Calculated properties

r²SCAN+U predicts that Co3Mn3Sb2O16 in P1, #1 has a conduction-band effective mass at 5° to the b direction of 23 m₀.
r2SCAN meta-GGA predicts that Sr2ZnF6 in Cmce, #64 has an electron effective mass m_e* along the c direction of 0.60 m₀, a conduction-band effective mass along a of 0.61 m₀ and an electron mass parallel to the b-axis of 0.75 m₀.
r²SCAN+U+rVV10 gives SrMn3Br8 in R-3m, #166 an electron effective mass in the ab plane of 1.4 m₀.
r²SCAN+U gives Dy2VO5 in P21/c an electron mass parallel to the b-axis of 2.8 m₀, a m_e* (2° from [101]) of 24 m₀ and a m_e* (20° from [10−1]) of 29 m₀.
r2SCAN meta-GGA predicts that SrCrOsO6 in P312, #149 has an electron effective mass in the ab plane of 0.78 m₀.
r2SCAN meta-GGA gives CuZn2WO6 in P21/c, #14 a conduction-band effective mass along a of 2.8 m₀, an electron mass parallel to the b-axis of 3.0 m₀ and a conduction-band effective mass normal to the (001) plane of 49 m₀.
r2SCAN meta-GGA gives Ba2LaInO5 in Cmc21, #36 a conduction-band effective mass along a of 0.42 m₀, an electron mass parallel to the b-axis of 0.45 m₀ and an electron effective mass m_e* along the c direction of 0.48 m₀.
r²SCAN+rVV10 predicts that C10H8N2O3S in P-1, #2 has a m_e* (10° from [1−11]) of 1.2 m₀, a m_e* (20° from [1−1−1]) of 12 m₀ and a m_e* (13° from [110]) of 42 m₀.
r²SCAN+rVV10 gives TlBaUSe4 in I4mm, #107 an electron effective mass in the ab plane of 2.3 m₀.
r²SCAN+rVV10 gives La4As2S9 in Pbcn an electron mass parallel to the b-axis of 1.5 m₀, an electron effective mass m_e* along the c direction of 2.8 m₀ and a conduction-band effective mass along a of 12 m₀.
r²SCAN+rVV10 predicts that TlPu2Br6 in P-31m, #162 has an electron effective mass in the ab plane of 36 m₀.
r2SCAN meta-GGA gives Y3ScC2Se2 in P3m1, #156 an electron effective mass in the ab plane of 0.23 m₀ and an electron effective mass m_e* along the c direction of 0.79 m₀.